Simulation summary

compound; symmetry; functional; elastic Debye temperature [K]
rhombohedral InGaScAlO6; R3; MACE-MPA-0 (machine-learned potential); 593.9
trigonal Sn2CSi9; P3; GFN1-xTB (tight binding); 437.0